Computed values

* YInW2O8 (space group P-3m1): HSE12s calculated VBM–CBM gap 5.20 eV
* B2 HfNi: GGA-PBEsol calculated VBM–CBM gap 0.00 eV
* HfIrPtAu (space group Pmmm, No. 47): LDA calculated VBM–CBM gap 0.00 eV
* Ge2STeSe2 (space group Cm, No. 8): r²SCAN+D3(BJ) calculated VBM–CBM gap 0.97 eV
* Co9CuPd2 (space group Immm, No. 71): GGA-PBEsol calculated VBM–CBM gap 0.00 eV
* VWSe2Te2 (space group P3m1), on the lattice of TaWSe2Te2: HSE06 calculated VBM–CBM gap 0.00 eV
* Au2In3Sb (space group R3m, No. 160): HISS calculated VBM–CBM gap 0.00 eV
* TlInTeS4 (space group I-4): revM11 calculated VBM–CBM gap 6.65 eV